At the PBEsol level, a neutral vacancy on the As sublattice (site 3 of 4) in In4Al3As4Sb3 (space group Imm2) (28-atom supercell) (remark: doubtful) shows a total spin moment ms of the cell of 0.278 Bohr magnetons and a largest local magnetic moment (spin contribution) of 0.028 Bohr magnetons.

According to PET-OMat-S (machine-learned potential), Sc4Pd5Ag (space group P4/mmm) has an elastic stiffness coefficient c44 of 47.48 GPa, a ν_VRH of 0.366, a polycrystalline longitudinal sound velocity of 4.485 km s⁻¹, a transverse sound velocity vt of the polycrystalline aggregate of 2.061 km s⁻¹ and a ΘD (elastic) of 264.7 K.

At the HSE06 level, In2GaSbP2 (space group C2/m) shows a calculated bandgap energy of 0.00 eV.

According to GLLB-SC, ScSbSe3 (space group P2_1/m) has a calculated direct band gap of 1.596 eV.

At the r2SCAN level, ordered Hf0.5Zr1.5Pt2AlBi (space group C2) shows a calculated bandgap energy of 1.06 eV.

At the LDA level, Bi replacing Sb (next to 1 Au, 2 Pd and 1 Sb) in palladium gold antimonide (Pd3AuSb8) (space group R-3) (sublattice concentration 1/16) shows a mean density of states in a window of roughly ±0.4 eV centred on EF of 0.377 states/eV per atom.

According to LDA, the (110) surface of Mg5NiZn4 (space group P4/mmm) (9.0 Å film) (remark: doubtful: it includes the strain energy of another functional's geometry) has a surface formation energy of 1.00 J/m².

At the HISS level, ordered Hf0.25Zr0.125Ti0.625N (space group R3m) shows a mean density of states in a window of roughly ±0.4 eV centred on EF of 0.300 states/eV per atom.

According to HSE06, molybdenum gallium carbide (Mo2Ga2C) (space group P6_3/mmc) has a heat of formation of -0.19 eV/atom.

At the PBEsol level, the Co-Ga-Al compound Co6GaAl5 (space group Cmmm) shows a mean density of states in a window of roughly ±0.4 eV centred on EF of 0.518 states/eV per atom, an isotropic shear modulus μ (Hill approximation) of 115.9 GPa, an isotropic Young's modulus in the Voigt–Reuss–Hill (VRH) scheme of 290.4 GPa, a ν_VRH of 0.253, a polycrystalline longitudinal sound velocity of 7.149 km s⁻¹ and a transverse sound velocity vt of the polycrystalline aggregate of 4.113 km s⁻¹.

According to WC, the (110) facet of La-Au-Ga compound La3AuGa2 (space group P4/mmm) (d_slab = 7.9 Å) has a mean density of states in a window of roughly ±0.2 eV centred on EF of 1.086 states/eV per atom.

According to r2SCAN+rVV10, Cu substituting for In in YInO3 (space group P63cm) (1 in 6) (remark: doubtful: it includes the strain energy of another functional's geometry) has a substitution energy E_sub of 3.57 eV.

At the r2SCAN level, the Zr-Ni compound Zr5Ni2 (space group C2/c) shows an average volume per atom of 20.0 Å^3/atom.

At the r2SCAN level, the (010) facet of Fe2GeO5 (space group Cmcm) (d_slab = 9.8 Å) shows a surface formation energy of 1.09 J/m².

According to HSEsol, niobium rhenium nitride (Nb8ReN9) (space group R3m) (distant pair) has a mean density of states in a window of roughly ±0.4 eV centred on EF of 0.228 states/eV per atom.

At the r2SCAN level, the (010) surface of La5YSb6 (space group C2/m) (13.6 Å film) shows a work function Φ of 3.46 eV.